Within r2SCAN meta-GGA, A15 Nb3In is found to have a ΔHf of -0.1 eV atom⁻¹.
hexagonal InAlO3 (No. 194) was studied in AM05, where its calculated energy band gap equals 2.3 eV.